DFT results

substitutional W on the Ti site 4.2 Å below the Si-terminated C49-TiSi₂(021) surface, a<c<b cell choice by r2SCAN+rVV10 on rescaled rev-vdW-DF2 geometries (remark: the same calculation in rev-vdW-DF2 missed its lab check on pure metals; the real surface would probably be partly covered by its own adatoms) => substitution energy (W taken from solid W, Ti returned to solid Ti) 1.50 eV, segregation energy (from the like site 4.5 Å deep, negative if this site is favored) -0.11 eV
I substituting for one Ni atom at a depth of 5.0 Å in Ni/Si-terminated NiSi(010), indexed with b < a < c by BEEF-vdW on rescaled rev-vdW-DF2 geometries (remark: the same calculation in rev-vdW-DF2 missed its lab check on pure metals; metastable, as a structure with a displaced host atom lies lower) => substitution energy (I taken from gaseous HI minus ½ H2, Ni returned to ferromagnetic solid Ni) 6.26 eV
Hf in place of one Mo atom 2.3 Å below the Mo/Si-terminated tetragonal MoSi2(110) surface by rev-vdW-DF2 (remark: this method missed its lab check on pure metals) => substitution energy (Hf taken from solid Hf, Mo returned to solid Mo) 0.76 eV, segregation energy (from the like site 4.6 Å deep, negative if this site is favored) -0.16 eV
Sc in place of one Si atom 0.4 Å below the Si-terminated ZrSi2(021) surface, axes c < a < b by BEEF-vdW on rescaled rev-vdW-DF2 geometries (remark: the same calculation in rev-vdW-DF2 missed its lab check on pure metals; run without spin, though it may be magnetic) => substitution energy (Sc taken from solid Sc, Si returned to solid Si) 0.43 eV, segregation energy (from the like site 5.3 Å deep, negative if this site is favored) -1.07 eV
Zr in place of one Co atom 3.8 Å below the Co/Si-terminated CoSi2(110) surface, Zr relaxes off the site by RPBE on rescaled rev-vdW-DF2 geometries (remark: the same calculation in rev-vdW-DF2 missed its lab check on pure metals) => substitution energy (Zr taken from solid Zr, Co returned to ferromagnetic solid Co) 1.98 eV
substitutional Zr on the Ta site 0.6 Å below the N-terminated ε-TaN(101̄1) surface by rev-vdW-DF2 (remark: this method missed its lab check on pure metals) => substitution energy (Zr taken from solid Zr, Ta returned to solid Ta) -1.50 eV, segregation energy (from the like site 3.7 Å deep, negative if this site is favored) -0.40 eV